DFT results

When a sheet of In2SeS (R3m) (3 layers) is calculated with r²SCAN+rVV10, the calculated smallest valence-to-conduction band gap at the same k-point is 1.301 eV. We ran PET-MAD-S 1.6 (machine-learned potential) on Ga2Al2As3Sb (R3m) and found that its lowest optical-branch frequency at the BZ center (negative for an imaginary mode) is 48.51 cm^-1. When InAlSbBi (R3m) is calculated with PBE (remark: doubtful), the elastic stiffness c44 is 18.02 GPa, the VRH Poisson's ratio is 0.275, the polycrystalline longitudinal sound velocity is 3.382 km/s, the polycrystalline transverse sound velocity is 1.884 km/s and the Θ_D (elastic) is 191.1 K. We ran LDA on the Cd2Zn3Se4Te(100) surface (Imm2) (8.5 Å thin film) and found that its calculated bandgap energy is 1.3 eV. When a neutral tellurium monovacancy in a sheet of gallium telluride (36 atoms per supercell) is calculated with RPBE (remark: doubtful), the ionization potential is 4.9 eV. When neutral copper in an interstitial position in gallium arsenide (P3m1) (36 atoms per supercell) is calculated with PBE, the largest displacement of a host atom is 0.090 angstrom. When In substituting for Si in HgSiN2 (R3m) (1 in 7) is calculated with PBEsol, the a-axis length is 3.157 angstrom, the unit cell dimension c is 17.73 angstrom, the mean separation between the doped site and its nearest neighbour (NN) is 2.043 angstrom and the volumetric strain based on volume per atom is 3.061 %. We ran r2SCAN on the (110) surface of NiSi2 (Fm-3m) (3.8 Å film) and found that its electron work function is 4.5 eV. In the lab, NiSi2 (Fm-3m) shows a work function of 5.03 eV.